With r²SCAN with HSE06 band edges, we obtain for a cobalt substitutional on molybdenum (Co<sub>Mo</sub>) in Y<sub>2</sub>Mo<sub>3</sub>O<sub>12</sub> (space group P-42<sub>1</sub>m) (site 4e at 0.21 0.71 0.64) a transition level above valence band (-2/-3) of 4.82 eV and a transition level below conduction band (-2/-3) of 0.20 eV.
With r²SCAN+rVV10 with HSE06 band edges, we obtain for an arsenic substitutional on sulfur (As<sub>S</sub>) in 1T-PtS<sub>2</sub> (in the growth that favours it most) a formation energy with Fermi level in mid gap of 0.82 eV.
Calculations on a (11-1) slab of Ba<sub>5</sub>Nb<sub>2</sub>O<sub>9</sub>(O<sub>2</sub>) (space group C2/c) (O-terminated, with Ba<sub>3</sub>O<sub>4</sub> beneath, from the bulk band edges) with HSE06 yield an electron affinity of 0.07 eV.
With r²SCAN with HSE06 band edges, we obtain for Pt on La's site in La2MgPtO6 (space group P21/c) a unpaired electrons (charge +1) of 0.00, a unpaired electrons (charge 0) of 1, a unpaired electrons (charge -1) of 0.00, a unpaired electrons (charge -2) of 1 and a unpaired electrons (charge -3) of 0.00.